Calculated properties

compound & case & method & remark & result \\
\hline
borosilicate glass with four B to 15 Si (modelled as Si30B8O72) & reaction Si-O + NH3 → Si-NH2 + H-O of one molecule with one Si-O bond, at one 1.61 Å bond picked as typical, with the attacked Si bonded to 4 O, and the leaving O to 2 Si at an angle of 153° to the bond & r²SCAN+rVV10 & the glass is a bond-switching model & theoretical gap of the cell at Γ (before the molecule comes) 6.21 eV; theoretical gap of the cell at Γ (with the molecule beside it, before it reacts) 5.89 eV; theoretical gap of the cell at Γ (at the transition state) 5.59 eV; theoretical gap of the cell at Γ (in the product) 5.62 eV \\
amorphous SrTiO3 & reaction Ti-O + HCl → Ti-Cl + H-O of one molecule with one Ti-O bond, at one 2.12 Å bond picked as typical, with the attacked Ti bonded to 5 O, and the leaving O to 2 Ti and 2 Sr at angles of 97°, 100° and 134° to the bond & PBE0-D3(BJ) on r²SCAN+rVV10 geometries & a learned potential made the glass; the molecule falls apart with no barrier & theoretical gap of the cell at Γ (in the product) 5.44 eV \\
InGaZnO4 (amorphous) & reaction In-O + HCl → In-Cl + H-O of one molecule with one In-O bond, at a representative 2.2 Å In–O bond, with the attacked In coordinated by 5 O, and the leaving O by 2 Zn and 2 In at 103°, 104° and 105° to that bond & PBE0-D3(BJ) on r²SCAN+rVV10 geometries & a learned potential made the glass & theoretical gap of the cell at Γ (before the molecule comes) 3.24 eV \\
Al3O3N (amorphous) & reaction Al-O + HBr → Al-Br + H-O of one molecule with one Al-O bond, one typical 1.76 Å Al–O bond, bonded neighbours: 2 O and 2 N for the target Al, 3 Al for the outgoing O, whose back-bonds lie at 93° and 137° to the bond & PBE0-D3(BJ) on r²SCAN+rVV10 geometries & a learned potential made the glass; the attacked bond doesn't fully break & theoretical gap of the cell at Γ (at the transition state) 5.52 eV; theoretical gap of the cell at Γ (in the product) 5.59 eV \\
La2Si2O7 (amorphous) & reaction La-O + HBr → La-Br + H-O of one molecule with one La-O bond, at a representative 2.64 Å La–O bond, with the attacked La coordinated by 8 O, and the leaving O by 1 Si and 3 La at 94°, 98° and 113° to that bond & PBE0-D3(BJ) on r²SCAN+rVV10 geometries & a learned potential made the glass & theoretical gap of the cell at Γ (before the molecule comes) 6.96 eV \\
H-free amorphous silicon oxycarbide with 9 at.% C (Si42C10O64 model) & reaction Si-O + HBr → Si-Br + H-O of one molecule with one Si-O bond, scissile bond of 1.65 Å chosen to give a low-energy transition structure, attacked Si center bearing 3 O and 1 C, departing O 2-fold coordinated by Si with a bond angle of 92° & PBE0-D3(BJ) on r²SCAN+rVV10 geometries & the glass is a bond-switching model; the highest of 2 saddles & theoretical gap of the cell at Γ (at the transition state) 5.44 eV \\
Hf2Si2O5N2 (amorphous) & reaction Si-O + H2 → Si-H + H-O of one molecule with one Si-O bond, at one 1.63 Å bond picked for a low product, with the attacked Si bonded to 1 O and 3 N, and the leaving O to 1 Si and 2 Hf at angles of 123° and 126° to the bond & r²SCAN+rVV10 & a learned potential made the glass; the highest of 2 saddles; a higher saddle may lie on the way & theoretical gap of the cell at Γ (at the transition state) 3.25 eV \\
MgSiO3 (amorphous) & reaction Si-O + H2 → Si-H + H-O of one molecule with one Si-O bond, single site picked for low TS energy, d(Si–O) = 1.56 Å, attacked Si coordination 4 O, leaving O coordination 1 Si + 1 Mg, ∠Si–O–Mg = 144° & r²SCAN+rVV10 & a learned potential made the glass & theoretical gap of the cell at Γ (before the molecule comes) 4.46 eV; theoretical gap of the cell at Γ (with the molecule beside it, before it reacts) 4.62 eV \\
Zr2Al2O7 (amorphous) & reaction Al-O + H2 → Al-H + H-O of one molecule with one Al-O bond, at a representative 1.73 Å Al–O bond, with the attacked Al coordinated by 4 O, and the leaving O by 2 Al and 1 Zr at 117° and 130° to that bond & PBE0-D3(BJ) on r²SCAN+rVV10 geometries & a learned potential made the glass & theoretical gap of the cell at Γ (before the molecule comes) 6.10 eV; theoretical gap of the cell at Γ (with the molecule beside it, before it reacts) 6.02 eV \\
hydrogenated amorphous silicon carbide (SiC:H) with 42% H (modelled as Si40C44H60) & reaction Si-CH3 + HBr → Si-Br + CH4 of one molecule with one Si-CH3 bond, at one 1.87 Å bond picked for a low transition state, with the attacked Si bonded to 1 H and 3 C, and the leaving C to 3 H and 1 Si at angles of 107°, 112° and 114° to the bond & PBE0-D3(BJ) on r²SCAN+rVV10 geometries & the glass is a bond-switching model & theoretical gap of the cell at Γ (before the molecule comes) 4.32 eV; theoretical gap of the cell at Γ (with the molecule beside it, before it reacts) 4.33 eV; theoretical gap of the cell at Γ (in the product) 4.29 eV \\
SiOCN (amorphous, 11 at% H, model formula Si40O40N18C10H14) & reaction Si-O + HBr → Si-Br + H-O of one molecule with one Si-O bond, one typical bond, r = 1.62 Å, θ(Si–O–Si) = 120°, nearest neighbors of attacked Si: 3 O and 1 N, of leaving O: 2 Si & PBE0-D3(BJ) on r²SCAN+rVV10 geometries & the glass is a bond-switching model; the attacked bond doesn't fully break & theoretical gap of the cell at Γ (in the product) 6.09 eV \\
amorphous AlN & reaction Al-N + CH3OH → Al-OCH3 + H-N of one molecule with one Al-N bond, at one 1.86 Å bond picked for a low transition state, with the attacked Al bonded to 4 N, and the leaving N to 4 Al at angles of 86°, 107° and 162° to the bond & PBE0-D3(BJ) on r²SCAN+rVV10 geometries & a learned potential made the glass; the molecule falls apart with no barrier; the attacked bond doesn't fully break & theoretical gap of the cell at Γ (in the product) 4.30 eV \\
amorphous Si:H at 10 at.% H concentration (cell composition H12Si108) & reaction Si-Si + HBr → Si-Br + H-Si of one molecule with one Si-Si bond, one Si–Si bond (2.43 Å) chosen for a low-lying TS, with 4 Si around the attacked atom and 4 Si around the leaving atom, whose other bonds lie at 94°, 104° and 126° to it & r²SCAN+rVV10 & a learned potential made the glass & theoretical gap of the cell at Γ (before the molecule comes) 1.25 eV; theoretical gap of the cell at Γ (with the molecule beside it, before it reacts) 1.27 eV; theoretical gap of the cell at Γ (at the transition state) 1.28 eV; theoretical gap of the cell at Γ (in the product) 1.27 eV \\
Ta3N5 (amorphous) & reaction Ta-N + H2S → Ta-SH + H-N of one molecule with one Ta-N bond, one site selected for a low-lying product, d(Ta–N) = 1.94 Å, ∠Ta–N–Ta = 100° and 102° involving this bond, attacked Ta with 5 N neighbors, leaving N with 3 Ta & PBE0-D3(BJ) on r²SCAN+rVV10 geometries & a learned potential made the glass & theoretical gap of the cell at Γ (before the molecule comes) 3.08 eV \\
La2Hf2O7 (amorphous) & reaction La-O + NH3 → La-NH2 + H-O of one molecule with one La-O bond, single representative site, r(La–O) = 2.57 Å, 6 O on the attacked La, 4 La on the leaving O, angles to the bond 97°/98°/146° & PBE0-D3(BJ) on r²SCAN+rVV10 geometries & a learned potential made the glass; the attacked bond doesn't fully break; a higher saddle may lie on the way & theoretical gap of the cell at Γ (at the transition state) 5.21 eV \\
amorphous Nb2O5 & reaction Nb-O + HBr → Nb-Br + H-O of one molecule with one Nb-O bond, at one 1.91 Å bond picked as typical, with the attacked Nb bonded to 5 O, and the leaving O to 2 Nb at an angle of 151° to the bond & PBE0-D3(BJ) on r²SCAN+rVV10 geometries & a learned potential made the glass & theoretical gap of the cell at Γ (before the molecule comes) 5.09 eV \\